In4GaP5 (Imm2), (100) surface, 6.1 Å film by DFT (PBE) (remark: doubtful: it includes the strain energy of another functional's geometry) -> surface energy σ 0.66 J/m^2
Ga2AlAs3 (Cm), neutral Ga-on-Al antisite, 30-atom cell by DFT (PBE) -> mean outward relaxation of the nearest neighbours around the defect 0.013 Å, maximum atomic displacement in the host lattice 0.013 Å
rhombohedral In2SbBi (11-20) surface (R3m), thickness t = 4.8 Å by PW91 -> conduction band minimum below the vacuum level 3.52 eV
Ga3Al2As5 (Imm2), (100) surface, 4.1 Å film by DFT-LDA (remark: doubtful: it includes the strain energy of another functional's geometry) -> surface energy σ 0.69 J/m^2
monoclinic V2W3 (C2/m) by DFT (PBEsol) -> enthalpy of formation -0.07 eV per atom
rhombohedral NaLiTa2O6 (R3) by DFT (PBEsol) -> Hill shear modulus 38.54 GPa, E_VRH 100.4 GPa, highest zone-center phonon frequency of the computed cell 783.5 cm⁻¹, energy of mixing ΔE_mix (reference states: LiTaO3 and NaTaO3, both in space group R-3) 9.195 meV per atom, Hill-averaged Poisson ratio 0.303, aggregate compressional wave velocity VP 4.489 km s⁻¹
Ti2CSn MAX phase, Nb incorporated on the Ti sublattice (Nb_Ti), ε_biaxial = +1.6%, strain plane (0001) in the ordered-cell basis, doping level 1/16 by r2SCAN meta-GGA -> D(E) averaged from about 0.4 eV below to about 0.4 eV above EF 0.489 states/eV per atom
hexagonal LiCdC12 (P6/mmm), In incorporated on the Cd sublattice (In_Cd), 1 of 4 replaced by DFT (PBEsol) -> ΔE_sub 0.57 eV
monoclinic NbWS4 (Cm) by PBE+D3(BJ) -> V/N 17.8 Å³/atom
orthorhombic TiTaCoAl3 (Amm2) by MACE-MPA-0 (machine-learned potential) -> Hill shear modulus 64.06 GPa, E_VRH 167.9 GPa
orthorhombic CrTiS4 (Cmmm), neutral vacancy on the Cr sublattice (V_Cr), 24 atoms per supercell, pure elements as reference by DFT (PBE) -> defect formation energy 4.01 eV
yttrium antimonide, (001) slab, ~12 Å thick by DFT (PBEsol) -> theoretical energy gap 0.00 eV
Sr3AsBr3 (Pm-3m), neutral Br-on-As antisite, 28-atom cell by r2SCAN meta-GGA (remark: doubtful) -> total spin moment per cell 0.122 μB, largest local magnetic moment (spin contribution) 0.003 μB
rhombohedral Li2TaNbO6 (R3) by DFT (PBE) -> ρ_calc 5.868 g/cm³, average nearest-neighbour interatomic distance 1.938 Å, lattice parameter along the a axis 5.190 Å, unit-cell parameter c 13.96 Å, mean Ta–neighbor distance (6 nearest neighbors) 2.012 Å, mean Nb–neighbor distance (6 nearest neighbors) 2.014 Å
monoclinic SnPtS2Se2 (Pm), nanosheet, 2 ML by HSE06 hybrid DFT -> theoretical lowest direct band-gap energy E_dir 1.813 eV
tetragonal SiGe2N4 (I-42d) by r2SCAN meta-GGA -> lattice parameter along the a axis 6.726 Å, unit-cell parameter c 6.613 Å